First-principles data

| formula | space group | system | method | remark | result |
|---|---|---|---|---|---|
| zinc-blende CdS | F-43m | +2% uniaxial strain along [111], other dimensions held | SevenNet-l3i5 (machine-learned potential) | - | energy relative to the unstrained cell 2.726 meV/atom; uniaxial stress, positive in tension 1.669 GPa |
| CdHgSSe | P3m1, No. 156 | +1.5% axial strain along [112̄0] at fixed cross-section | DFT-LDA | - | energy relative to the unstrained cell 1.644 meV/atom; uniaxial stress, positive in tension 1.332 GPa |
| BaSrTi₂O₆ | P4/mmm, No. 123 | [001] axis strained uniaxially by +1% | DFT (PBE) | - | energy relative to the unstrained cell 0.932 meV/atom; uniaxial stress, positive in tension 2.324 GPa |
| stannite Cu₂ZnSnS₄ | - | shear strain of +0.75% between the [110] and [001] directions | PET-OMAD-S (machine-learned potential) | - | energy relative to the unstrained cell 0.152 meV/atom; shear stress 0.317 GPa |
| ScAlO₃ | R3c, No. 161 | biaxially strained by +1.6% in the (0001) plane, cell otherwise fixed | DFT-LDA | - | energy relative to the unstrained cell 8.417 meV/atom; mean in-plane stress, positive in tension 8.888 GPa |
| Mg₃SeTe₂ | Imm2, No. 44 | +1.5% biaxial strain parallel to (010) | CHGNet 0.3.0 (machine-learned potential) | - | energy relative to the unstrained cell 1.605 meV/atom; mean in-plane stress, positive in tension 0.559 GPa |
| B11 TiAg | P4/nmm, No. 129 | -0.75% biaxial strain parallel to (001) | PET-OMAD-S (machine-learned potential) | - | energy relative to the unstrained cell 0.866 meV/atom; mean in-plane stress, positive in tension -1.110 GPa |
| anti-CdCl2-type Cs2O | R-3m | -1.2% biaxial strain in the (0001) plane | DFT (PBE) | - | energy relative to the unstrained cell 0.871 meV/atom; mean in-plane stress, positive in tension -0.315 GPa |
| Zn3S2Se | C222 | +2.4% uniaxial strain along [010] | Stillinger-Weber (force field) | doubtful: it relaxed to a cell whose proportions differ from the given one's by over 8% | energy relative to the unstrained cell 0.985 meV/atom; uniaxial stress, positive in tension 0.644 GPa |
| Li₂TaNbO₆ | R3, No. 146 | +4.5% biaxial strain parallel to (0001) | PET-OMAD-S (machine-learned potential) | - | energy relative to the unstrained cell 41.42 meV/atom; mean in-plane stress, positive in tension 12.53 GPa |
| β-P₄S₅ | - | shear strain of +1.8% between the [100] and [010] directions | rev-vdW-DF2 | - | energy relative to the unstrained cell 0.253 meV/atom; shear stress 0.199 GPa |
| MgCl₂ | P4₂/mnm, No. 136 | +2% biaxial strain parallel to (001) | MACE-MPA-0 (machine-learned potential) | - | energy relative to the unstrained cell 2.663 meV/atom; mean in-plane stress, positive in tension 0.886 GPa |
| FePtNi₂ | R3̄m, No. 166 | +1% axial strain along [0001] at fixed cross-section | SevenNet-l3i5 (machine-learned potential) | - | energy relative to the unstrained cell 1.198 meV/atom; uniaxial stress, positive in tension 2.954 GPa |
| InGaAl2N4 | P-42m | +0.8% uniaxial strain along [001] | DFT (PBEsol) | - | energy relative to the unstrained cell 0.317 meV/atom; uniaxial stress, positive in tension 1.151 GPa |
| Ru₃HgC | Pm3̄m, No. 221 | -3% axial strain along [110] at fixed cross-section | PET-OMat-S (machine-learned potential) | - | energy relative to the unstrained cell 15.81 meV/atom; uniaxial stress, positive in tension -12.80 GPa |
| SnSiO₄ | P2, No. 3 | -1.2% biaxial strain parallel to (100) | MACE-MPA-0 (machine-learned potential) | - | energy relative to the unstrained cell 0.788 meV/atom; mean in-plane stress, positive in tension -0.701 GPa |